Within ωB97X-D3(BJ), the gas-phase silylation TaCp(CO)4 + SiH4 → Ta(SiH3)(CO)4 + CpH is found to have a length of the reacting Ta–C bond in the first reactant of 2.39 Å, a Mayer bond order of the reacting Ta-C bond in the first reactant of 1.89, a Hirshfeld atomic charge on tantalum in reactant 1 of 0.17 e, a bond distance d(H–Si) (reactant 2, reacting bond) of 1.48 Å and a Mayer bond order of the reacting H-Si bond in the second reactant of 0.96.
the reactant complex (RC) for the ligand-exchange reaction TaH₂(CH₃)Cl₂ + AlH₃ → TaH₃Cl₂ + AlH₂(CH₃) in the gas phase (calculated as a singlet) was studied in ωB97X-D3(BJ), where its tantalum–carbon distance for the bond that the reaction cleaves equals 2.14 Å, its Mayer bond order (MBO) of the Ta–C bond cleaved during the reaction equals 1.16, its aluminum–hydrogen distance for the bond that the reaction cleaves equals 1.71 Å, its Mayer bond order (MBO) of the Al–H bond cleaved during the reaction equals 0.43, its tantalum–hydrogen distance for the bond that the reaction forms equals 1.89 Å and its Mayer bond order (MBO) of the Ta–H bond created during the reaction equals 0.49.